Crystal, Space group, Case, Functional, Remark, Result, experiment
La4Pd2Zn2BC, "I4/mmm, no. 139", +2.4% uniaxial strain along [100], PET-MAD-S 1.6 (machine-learned potential), -, lowest optical phonon at the zone centre (negative if imaginary) 29.39 cm⁻¹, -
Ca2Cu2SiGe, P-6m2, -, HISS, doubtful: it relaxed to a cell whose proportions differ from the given one's by over 8%, lowest optical phonon at the zone centre (negative if imaginary) 78.91 cm⁻¹, -
Ag2AsS3, "Imm2, no. 44", -, HSE, doubtful: it relaxed to a cell whose proportions differ from the given one's by over 8%, computed band gap 0.0 eV, -
YInOSe2, "P4/nmm, no. 129", -, r²SCAN, -, formation energy -2.0 eV per atom, -
RuCuAl, "P4/nmm, no. 129", -, r²SCAN, -, volume 13 Å³ per atom, -
HfVF6, "Fm-3m, no. 225", -, r²SCAN, -, lowest optical phonon at the zone centre (negative if imaginary) -32.65 cm⁻¹, -
In2Al2NSb3, "P-4m2, no. 115", -, r2SCAN+SOC, -, density of states within about 0.2 eV of the Fermi level 0.081 states/eV per atom, -
Co7Al2, P-3m1, -, HSE, -, net magnetic moment 1.4 μB per atom, -
Na3TaSeS3, Cm, -, GGA-PBEsol, -, mean electron effective mass 1.02 electron masses, -
Be2SnGeP2As2, "C2, no. 5", -, DFT-LDA, -, bulk modulus 81 GPa, -
Y2OH4, R-3m, -, GGA-PBEsol, without LO-TO splitting, highest zone-center phonon frequency 1484 cm⁻¹, -
discandium trisulfide (Sc2S3), "Pnma, no. 62", -, r2SCAN+D3(BJ)-ATM, -, formation energy -2.2 eV per atom, Sc2S3 (Fddd): formation enthalpy = -1171.5 kJ/mol (298 K)